DFT results

Bi2MgPd (space group P3m1, trigonal) by r²SCAN+rVV10 → density 8.98 g/cm³, energy above competing phases 38 meV/atom, cohesive energy 3.17 eV/atom, states at Fermi level 0.38 per eV per atom
C2Cl2OSc4 (space group P63mc, hexagonal) by r2SCAN meta-GGA → density 3.30 g/cm³, cohesive energy 5.95 eV/atom, states at Fermi level 0.222 per eV per atom
AlBCoCrSe6 (space group R3, rhombohedral) by r2SCAN meta-GGA (remark: the magnetic order is undecided) → largest atomic moment 2.84 μB, magnetisation 0.11 T, size of the spin polarisation at Fermi level 28 %, lead of parallel spins over the best other order -2 meV per magnetic atom
BaS3Zn2 (space group Pmn21, orthorhombic) by r2SCAN meta-GGA → net magnetic moment 0.0 μB per atom
La2Mg3N4 (space group P3m1, trigonal) by r2SCAN meta-GGA → net magnetic moment 0.0 μB per atom
Al2HfS5 (space group P63mc, hexagonal) by r²SCAN+rVV10 → volume 21 Å³ per atom
V2MoS6 (space group P63/mmc) by r²SCAN+rVV10 → formation energy -1.0 eV per atom
B2Ca3O6 (space group R-3c, rhombohedral) by r2SCAN meta-GGA → bulk modulus 97 GPa
MgO8PdW2(102) slab (space group P42/mmc, tetragonal) by r2SCAN meta-GGA → surface energy 0.5 J/m²
AlBaHf (space group Pmmn, orthorhombic) by r2SCAN meta-GGA → volume 33 Å³ per atom
ordered AgGa0.5Al0.5O2 (space group P-3m1, trigonal) by r2SCAN meta-GGA → density 6.80 g/cm³, energy above competing phases 8 meV/atom, cohesive energy 4.74 eV/atom
F6NaP (space group Fm-3m, cubic) by HSE06 hybrid DFT → calculated least direct gap 9.80 eV
B20 FeGe by DFT (PBEsol) → density 8.79 g/cm³, energy above competing phases 13 meV/atom, states at Fermi level 0.78 per eV per atom
As2Ba2Hg (space group Ibam, orthorhombic) by r²SCAN+rVV10 → volume 33 Å³ per atom
SnS3 (space group Pnma) by r²SCAN+rVV10 → volume 24 Å³ per atom
WFePt2 (space group I4/mmm) by r2SCAN meta-GGA → density 18.10 g/cm³, cohesive energy 6.21 eV/atom, states at Fermi level 0.70 per eV per atom